HISS run on •Ga≡N3 defect near the interface of SiO₂ on polar-face GaN, 0.7 Å into the GaN from interface 1, the Ga face, (0001), of GaN against SiO2, total charge 0, reaction: Ga-H + H′2 → Ga-H′ + HH′ (remark: one path at one site in one model; an end point may not be fully relaxed; more than one step, with one saddle converged; not checked against measurements) finished: activation energy of the forward reaction = 0.74 eV
r2SCAN meta-GGA run on oxygen atom at a regular site near the amorphous Al₂O₃/amorphous In₃GaZn₂O₈ interface, 3.9 Å into the amorphous In3GaZn2O8 from interface 1, total charge +1, reaction: O-H → H on another O, sought towards the channel's middle (remark: one path at one site in one model; may include a change elsewhere in the stack; not checked against measurements) finished: activation energy of the forward reaction = 0.92 eV
r²SCAN+rVV10 run on N_2O≡Si dangling bond near the Si(001)/Si₂N₂O interface, 3.4 Å into the amorphous Si2N2O from interface 2, total charge 0, reaction: Si-F + H2O → Si-OH + HF (remark: one path at one site in one model; not checked against measurements) finished: activation energy of the forward reaction = 1.47 eV
r²SCAN+rVV10 run on SiO2 on Si0.75Ge0.25(001) strained to Si, Si dangling bond (backed by two Si and one Ge, a centre of the Pb family) near the interface, 0.9 Å into the Si0.75Ge0.25 from interface 1, total charge 0, reaction: Si• + H2O → Si-OH + H (remark: one path at one site in one model; the released atom ends up bonded, not free; not checked against measurements) finished: activation energy of the forward reaction = 1.00 eV
RPBE run on •Si≡O_3 centre near the Si(001)/SiO₂ interface (model 4), 3.3 Å into the amorphous SiO2 from interface 1, total charge 0, reaction: Si• + H2 → Si-H + H (remark: one path at one site in one model; the same calculation in HSE06 missed its lab check) finished: activation energy of the forward reaction = 0.62 eV
r2SCAN meta-GGA run on oxygen atom at a regular site near the amorphous HfO₂/amorphous InGa₃Zn₂O₈ interface, 5.8 Å into the amorphous HfO2 from interface 1, total charge +1, reaction: O-H → H on another O, sought towards the channel's middle (remark: one path at one site in one model; the reactants have a lower arrangement; not checked against measurements) finished: activation energy of the forward reaction = 0.44 eV, total-energy change from initial to final state = 0.08 eV
HSE06 hybrid DFT run on an O vacancy near the interface of amorphous SiO2 on amorphous InGaZnO4 (model 2), 2.1 Å into the amorphous InGaZnO4 from interface 2, total charge +2, reaction: H in the O vacancy + H on a nearby anion → the vacancy + H2 (remark: one path at one site in one model; an end point may not be fully relaxed; not checked against measurements) finished: activation energy of the forward reaction = 1.10 eV, backward barrier = 0.07 eV, total-energy change from initial to final state = 1.03 eV
HISS run on oxygen atom at a regular site near the amorphous HfO₂/amorphous InGaZn₄O₇ interface, 2.7 Å into the amorphous InGaZn4O7 from interface 1, total charge +1, reaction: O-H → H on another O, sought towards the channel's middle (remark: one path at one site in one model; not checked against measurements) finished: activation energy of the forward reaction = 0.44 eV, backward barrier = 0.39 eV, total-energy change from initial to final state = 0.05 eV
HISS run on a Si dangling bond (backed by two C and one N) near the interface of nitrided SiO2 on 4H-SiC(11-20), 0.6 Å into the 4H-SiC from interface 1, total charge 0, reaction: Si-H → bare Si + H in a nearby bond (remark: one path at one site in one model; the bonds that change differ from those named; the same calculation in HSE06 missed its lab check) finished: activation energy of the forward reaction = 3.50 eV, backward barrier = 0.69 eV, total-energy change from initial to final state = 2.81 eV
HISS run on GeO₂/Ge(001) interface with a nearby oxygen vacancy, 1.9 Å into the amorphous GeO2 from interface 1, total charge 0, reaction: Ge-Ge + H2 → Ge-H + H-Ge (remark: one path at one site in one model; may include a change elsewhere in the stack; not checked against measurements) finished: activation energy of the forward reaction = 2.55 eV, backward barrier = 2.20 eV, total-energy change from initial to final state = 0.35 eV
HSE06+D3(BJ) run on an O vacancy near the interface of amorphous HfO2 on monolayer WSe2, 2.0 Å into the amorphous HfO2 from interface 1, total charge 0, reaction: the O vacancy + H2 → 2 H on its cations (remark: one path at one site in one model; the start was held apart, and is no minimum; the H2 is bound to the site; a doubtful saddle; no saddle lies above both ends; not checked against measurements) finished: activation energy of the forward reaction = 0.00 eV
HSE06 hybrid DFT run on O vacancy near the HfO₂/SiO₂/Si₀.₇₅Ge₀.₂₅(001) interface (Si₀.₇₅Ge₀.₂₅ strained to Si), 0.3 Å into the Si0.75Ge0.25 from interface 1, the upper (001) face of Si0.75Ge0.25 against SiO2, total charge 0, reaction: among the atoms of Si-Si + HCl, a step that breaks Si-Si and O-H and forms Si-H and Si-H (remark: one path at one site in one model; a more direct path may be much lower; not checked against measurements) finished: activation energy of the forward reaction = 1.95 eV